DFT results

Compound & Symmetry & System & Functional & Defect formation energy [eV] \\
\hline
cubic ordered RbMg$_{0.5}$Cd$_{0.5}$F$_{3}$ & Fm-3m & neutral Rb vacancy (V$_{\mathrm{Rb}}$), 30-atom cell, from the pure elements & SevenNet-0 (machine-learned potential) & 5.2 \\